formula, space group, case, functional, result
GaMgNiRu, F-43m, "neutral Ni-on-Ru antisite, 32-atom cell, μi = μi(pure element)", r²SCAN+rVV10, formation energy -0.46 eV
Ca5Pd2, C2/c, "(001) slab, 7.6 Å thick film", r2SCAN, density of states within about 0.2 eV of the Fermi level 0.578 states/eV per atom